Simulation summary

When neutral V_Mn in MnRh₅Cu₂ [I4/mmm, #139] (32-atom supercell, elemental reference states) is calculated with r2SCAN+rVV10, the formation energy is 3.04 eV.
When Ag_Cd (site 3 of 3) in ordered Cd₀.₅Hg₀.₅Se₀.₅Te₀.₅ [Cm, #8] (11.1% Ag-doped) is calculated with SOGGA, the calculated gap between filled and empty levels is 0.000 eV.